Computed values

HfSnO4 [#31], under an applied pressure of 20 GPa; PET-MAD-S 1.6 (machine-learned potential); mean atomic volume 11.3 Å^3/atom
YBiCr2O6 [#146], same cell size and shape as BiSbCr2O6; PBE; mean nearest-neighbor separation 2.093 Å; ⟨d⟩ from the Y site to its 6 NNs 2.270 Å
NaCl-type CuBr; r²SCAN+D3(BJ); hole eff. mass (directional harmonic avg.) 0.667 mₑ; vs measured: CuBr (F-43m): hole mass = 1.4 m_e (from emission band temperature shift, exciton-electron collision emission)
ordered Sn0.25Si0.75O2 [#25], under uniaxial strain of +2% in the [001] direction; rigid-ion Morse (force field); strain energy 2.121 meV atom⁻¹; σ (uniaxial, tension positive) 2.792 GPa
ordered NbSe1.5Te0.5 [#156]; PBE+D3(BJ); heat of formation -0.75 eV/atom
cubic BaTiO3, under uniaxial strain of +1% in the [110] direction; PET-MAD-S 1.6 (machine-learned potential); lowest zone-center optical phonon frequency (negative if imaginary) -233.3 cm^-1
ordered MoS1.5Se0.5 [#12], -0.8% (100) biaxial strain; PET-MAD-S 1.6+D3(BJ) (machine-learned potential); strain energy 2.146 meV atom⁻¹; mean in-plane stress σ∥ (positive = tensile) -2.296 GPa
NaHS [#11]; r²SCAN+rVV10; theoretical direct gap Eg,dir 3.942 eV